Calculated properties

a-SiO$_{2}$ (4.1 OH/nm²), etch step (*O)2SiF2 + CH2F2(g) → (*O)SiF3 + *OCH2F (CH2F2 breaking the Si-O back bond; once the site has reacted with 1 HF), Si site, starting coordination 2 F (1.57, 1.58 Å) + 2 O (1.60, 1.61 Å), rupture of the 1.61 Å bond, lateral cell area 1.45 nm² | transition-state theory on rev-vdW-DF2//r²SCAN+rVV10 (remark: r2SCAN+rVV10 missed its lab check on barriers; one patch of a glass that a learned potential made; one site of one small amorphous model; the surface is metastable, as it has a lower form) | log10 of the reaction rate per free site in s⁻¹ from the gas phase at 1 Torr and 25 °C: -29.3 | log10 of the reaction rate per free site in s⁻¹ from the gas phase at 1 Torr and 250 °C: -16.2 | log10 of the reaction rate per free site in s⁻¹ from the gas phase at 1 Torr and 600 °C: -9.0 | base-10 logarithm of the first-order rate constant in s⁻¹ for reaction of the adsorbed reactant at 25 °C: -25.6 | base-10 logarithm of the first-order rate constant in s⁻¹ for reaction of the adsorbed reactant at 250 °C: -9.7 | base-10 logarithm of the first-order rate constant in s⁻¹ for reaction of the adsorbed reactant at 600 °C: -1.2
perovskite SrTiO3 with 1 Ga for Ti and 1 interstitial H in 8 formula units, lowest arrangement found, stress-free, space group Pm, pseudocubic axes a ≤ b ≤ c | LDA (remark: not checked against measurements; functionals disagree on whether it's polar; omits the quantum motion that keeps real SrTiO3 non-polar; includes local shifts around the defects) | average polar shift of Ti in the a direction: 0.015 angstrom | average Ti polar off-centering along b: 0.058 angstrom | average c-axis polar displacement of titanium atoms: 0.000 angstrom
amorphous oxide with a metal composition of In:Ga:Zn = 1:2:1, Zn atom (bonded to 4 O; 3.34 Å from the defect) at interstitial H (charge -1; as a hydroxyl; nearest metals Ga at 2.3 Å, In at 2.5 Å, Ga at 2.6 Å, In at 2.8 Å and Ga at 2.9 Å) | r²SCAN (remark: not checked against measurements; a learned potential made the glass; it may ionize in a larger cell; metals trap two of the electrons, and in HSE06 such forms are almost never as stable as charge +1; includes a lasting rearrangement of the glass; without the cell's charged background, about 0.2 eV higher per unit of positive charge; with the core hole its sign may differ) | initial-state Zn 1s core-level binding energy shift relative to the Zn average in the defect-free film: 0.11 eV | initial-state contribution to the Zn 1s binding energy shift, referenced to the same atom with no defect present: -0.31 eV
wurtzite gallium(III) nitride, point defect F$_\text{i}$, net charge -1 e | r²SCAN | F–Ga distance to the 3 nearest Ga neighbors: 1.98 angstrom | harmonic fluorine–gallium stretch constant for the 3 closest gallium atoms: 4.5 eV/Å² | F–N distance to the 3 nearest N neighbors: 2.31 angstrom | harmonic fluorine–nitrogen stretch constant for the 3 closest nitrogen atoms: 7.0 eV/Å² | distance from F to each of its 4th through 6th closest N neighbors: 2.43 angstrom | radial spring constant between fluorine and the 4th to 6th closest nitrogen atoms: 5.2 eV/Å²
H$_{3}$PO$_{4}$ attack on cluster-modeled low-k organosilicate (Si(CH$_{3}$)(OH)$_{2}$-OSi(OH)$_{3}$) in water with Si-O bond rupture, 3 extra explicit H2O, [etchant] = 1 M, associative pathway | ωB97M-V/SMD//B3LYP-D4 (remark: this method missed its lab check; in ωB97M-V/SMD it lies below a neighboring minimum, so is no barrier from that side) | Gibbs free energy of the first transition state (Si-O bond formation) relative to the separated reactants at 25 °C: 75.0 kJ/mol
a-Al$_{2}$O$_{3}$ (7.2 OH/nm²), reaction O-H* + HfCl4 → O-HfCl3* + HCl at a full inhibitor layer of acetic acid (bound by AcOH + OH* → C2H3O2* + H2O; 5.4 per nm²), less one molecule per cell,, cell footprint 1.11 nm² | r²SCAN+rVV10 (remark: one patch of a glass that a learned potential made; the reference layer relaxed to a lower form; the slab has a lower form) | transition-state H–Cl distance (reacting atoms): 1.42 angstrom | transition-state Hf–O distance (reacting atoms): 2.16 angstrom | transition-state O–H distance (reacting atoms): 1.52 angstrom | transition-state Hf–Cl distance (reacting atoms): 2.58 angstrom
Cu (Fm-3m), free-standing 0.63 nm diameter [110] nanowire, 7 atoms per repeat | r²SCAN | N(E$_{F}$): 0.410 states/(eV atom)
gaseous PtMe⁺, singlet, cation of: methylplatinum | B2GP-PLYP-D3(BJ)//ωB97X-D3(BJ) (remark: lacks the spin-orbit correction) | ΔE(singlet → triplet) excluding zero-point energy: 0.13 eV
β-silicon nitride, point defect Ta$_\text{i}$, charge 0, spin 1/2, about S6 symmetry, nucleus: Ta with 6 N at 2.44 Å and 6 Si at 2.76 Å, part of the defect and with the most spin | DD-PBE0 on HSE06 geometries | Voronoi atomic spin population ρ: 0.761 electrons
formation of cyclo[CH(Si)CHCHCHCH]* and I* from cyclo[CH(SiI)CHCHCHCH]* on the Sc/Si-terminated ScSi(010) slab (bulk axes c < a < b) | harmonic transition-state theory on optB88-vdW//rev-vdW-DF2 (remark: the same calculation in rev-vdW-DF2 missed its lab check on barriers; the program warned about an electronic state; the path may rise further; a lower path, on which other bonds change too, may exist; the barrier may be far too high, as the path may not begin at the reactant's lowest pose; only an estimate, as no saddle converged) | common logarithm of the rate constant of the back reaction in s⁻¹ per site, at 300 °C and unit coverages: -9.2
the reaction SiClI2* → SiI2* + Cl* on Si-terminated ZrSi2(021) (axes c < a < b) | harmonic transition-state theory on optB88-vdW//rev-vdW-DF2 (remark: the same calculation in rev-vdW-DF2 missed its lab check on barriers; the saddle has no imaginary mode on a rigid slab; the surface itself rearranges; the saddle is mainly another motion than the bond's breaking) | log10 k$_{f}$(200 °C) in s⁻¹: 7.5 | log10 k$_{f}$(300 °C) in s⁻¹: 8.3 | log10 k$_{f}$(400 °C) in s⁻¹: 8.9 | common logarithm of the rate constant of the back reaction in s⁻¹ per site, at 300 °C and unit coverages: 2.5
Si3Ge (P-4m2) with B on 4.17% of the Si sites (1.5×10²¹ cm⁻³), ordered alloy, periodic array of neutral dopants, site beside 4 Si, at the undoped r2SCAN lattice, site symmetry -42m, no spin-orbit coupling | r²SCAN (remark: not checked against measurements; another form is close in energy, and other methods may prefer it) | penetration of the Fermi level into the valence band: 0.431 eV | depth of E$_{F}$ below the CB edge: 0.887 eV
the reactant complex of the gas-phase oxidative addition RhCl(CO)2 + H2O → RhH(OH)Cl(CO)2, singlet | PBE0-D3(BJ)//ωB97X-D3(BJ) (remark: not checked against measurements) | H(298 K) − ΣH(free reactants, 298 K): -103.4 kJ/mol
cobalt (Co) (Fm$\bar{3}$m, no. 225), O_i–O_i defect pair, 108-site supercell, pair separation 4.30 Å, no common host neighbors, each O coordinated by 6 Co, ferromagnetic alignment | r²SCAN | μ(O): 0.18 μB
freestanding (101)-oriented ZrO$_{2}$ thin film 8 cation layers thick, cut from the ferroelectric orthorhombic Pca2_1 phase, [001] polar axis, 1×2 in-plane cell, 3 F⁻ per 74 Å² cell added to the positive side, each paired with one F replacing O on the negative side | one-shot HSE06 on r²SCAN+rVV10 orbitals and geometries (remark: not checked against measurements; the k-mesh can miss a band edge) | χ (bulk CBM, P⁺ surface): 2.91 eV | electron affinity of the P− face measured from the bulk E$_{C}$: 1.72 eV
amorphous InGaZnO4, Ga atom (bonded to 4 O; 3.32 Å from the defect) at interstitial H (charge -1; as a hydroxyl; nearest metals Ga at 2.4 Å, Ga at 2.4 Å, Zn at 2.6 Å, Zn at 3.1 Å and Zn at 3.1 Å) | LAK on r²SCAN geometries (remark: such values missed their lab check; a learned potential made the glass; metals trap two of the electrons, and in HSE06 such forms are almost never as stable as charge +1; includes a lasting rearrangement of the glass) | ⁷¹Ga C_Q: 14.4 MHz
gaseous Zr(SiCl3)(NMe2)3 | PBE0-D3(BJ) | molecular dipole moment: 6.51 D | E(HOMO): -6.64 eV | calculated frontier orbital energy gap: 5.66 eV | zero-point vibrational energy: 658.5 kJ/mol | S°(298 K): 656 J/(mol K) | harmonic IR peak position of the most intense band: 2990 1/cm
HF-facilitated reaction of water with Si(OH)$_{3}$-Cl that breaks the Si–Cl bond in aqueous solution, 3 more waters included explicitly, 1 mol dm⁻³ etchant, proceeds directly with no adduct | ωB97M-V/SMD//B3LYP-D4 (remark: this method missed its lab check) | G$_{rel}$ of the reactant complex (RC) at 25 °C, with the infinitely separated reactants set to zero: 25.2 kJ/mol | G(TS) − G(separated reactants) for Si–O bond making, Si–Cl bond breaking and 2 H transfers at 25 °C: 51.3 kJ/mol | relative Gibbs energy of the post-reaction complex (25 °C, separated reactants as zero): -7.9 kJ/mol
gas-phase reaction CF2CCHC(CF2)OH → CF2CCCCF2 + H2O | transition-state theory on ωB97M(2)//PBE0-D3(BJ) with Lindemann falloff (remark: the same calculation in ωB97M-V missed its lab check on main-group rates) | log10 of the rate coefficient in s⁻¹ at 300 °C with N$_{2}$ as bath gas at 100 Pa: -17.6
bond scission in SiH$_{2}$F* yielding SiH$_{2}$* + F* on hexagonal MoSi$_{2}$(10$\bar{1}$1) terminated by Si atoms | harmonic transition-state theory on r²SCAN+rVV10//rev-vdW-DF2 (remark: the same calculation in rev-vdW-DF2 missed its lab check on barriers; the surface itself rearranges; a pose with a barely broken bond is lower; further bonds break past the saddle) | log10 k$_{f}$(200 °C) in s⁻¹: 12.0 | log10 k$_{f}$(300 °C) in s⁻¹: 12.0 | log10 k$_{f}$(400 °C) in s⁻¹: 12.1
HfZrO4 (P21), interstitial Cu, an ordered alloy | DD-RSH-CAM (remark: a lower state may be missing; the carriers may be the host's own; this method missed its lab check on levels) | emission FWHM at 300 K for hole capture in charge state +1: 0.76 eV
iridium monosilicide (IrSi) (Pnma, no. 62), nitrogen trapped by the iridium vacancy, N adjacent to 3 Si and 1 Ir, including the cost of creating the Ir vacancy, relative to gas-phase N$_{2}$ and pure iridium | r²SCAN (remark: not checked against measurements) | E$_{sol}$ (no ZPE): 1.92 eV | zero-point-corrected energy of solution ΔE$_{sol}$: 1.96 eV
one Li atom on a free-standing 1H-WSe$_{2}$ monolayer with a top-bottom Se vacancy pair at the closest possible separation | r²SCAN+rVV10 (remark: this method missed its lab check; the path crosses beside the opening) | transition-state energy for penetration relative to the free atom: 1.30 eV | formation energy of the pass-through transition state, referenced to bulk Li: 2.92 eV | energy at the top of the pass-through path measured from the adatom state on the pristine monolayer: 2.50 eV
scandium-doped HfO$_{2}$ in the polar Pca2_1 phase, Sc on 6.25% of cation sites with compensating V_O on 1.56% of O sites, -3% biaxial strain relative to the polar phase's (001) plane, lowest-energy orientation for this phase, one Hf$_{30}$Sc$_{2}$O$_{63}$ SQS cell | HSE06 on r²SCAN+rVV10 geometries (remark: not checked against measurements) | energy referenced to the polar Pca21 film: -72.5 meV per formula unit